LaSnS(001) surface (space group P4/nmm) was studied in r2SCAN+rVV10, where its γ_surf equals 0.8 J/m2.

The (11-20) surface of ZnSi2Se (space group R3m) was studied in DFT-r2SCAN, where its γ_surf equals 1.0 J/m2.

Within DFT-r2SCAN, Cu2AuVSe4(112) surface (space group P-42c) (remark: may be polar) is found to have a γ_surf of 0.5 J/m2.

Within r2SCAN+rVV10, Ca2LaBiTe2(01-13) surface (space group P-3m1) is found to have a γ_surf of 0.6 J/m2.

Within r2SCAN+U, MgNiMnF6(031) surface (space group P21/c) is found to have a γ_surf of 0.7 J/m2.

Within DFT-r2SCAN, LiLaPt2O4(100) surface (space group P42/mmc) (remark: may be polar) is found to have a γ_surf of 2.2 J/m2.

Within DFT-r2SCAN, Mg4Pd3Cu(110) surface (space group Im-3m) is found to have a γ_surf of 1.2 J/m2.

Within DFT-r2SCAN, Al3B(01-18) surface (space group R-3m) is found to have a γ_surf of 1.1 J/m2.

Within r2SCAN+rVV10, Po2Te3(11-26) surface (space group R-3m) is found to have a γ_surf of 0.4 J/m2.

Within r2SCAN+rVV10, AgVO3(10-11) surface (space group R3c) (remark: may be polar) is found to have a γ_surf of 0.8 J/m2.

Within DFT-PBEsol, the (111) surface of Re3Ni (space group Pm-3m) (no spin) is found to have a γ_surf of 2.8 J/m2.

Within DFT-r2SCAN, Ti3Pt3GaGeSi(301) surface (space group Cm) is found to have a γ_surf of 1.7 J/m2.

Within DFT-r2SCAN, Mg3SiB4(0001) surface (space group P-6m2) is found to have a γ_surf of 1.0 J/m2.

Within DFT-PBEsol, the (112) surface of Cs7Ag4 (space group C2/m) is found to have a γ_surf of 0.1 J/m2.

Sr2Te7O16(110) surface (space group C2) was studied in DFT-r2SCAN, where its γ_surf equals 0.5 J/m2.

CdZn2As2(100) surface (space group P42/nmc) was studied in r2SCAN+rVV10, where its γ_surf equals 0.6 J/m2.